α-cadmium indium selenide, neutral In antisite on the Cd site (InCd), 28-atom cell, chemical potentials of the pure elements
functional: LDA
remark: doubtful: it includes the strain energy of another functional's geometry
E_form: 0.62 eV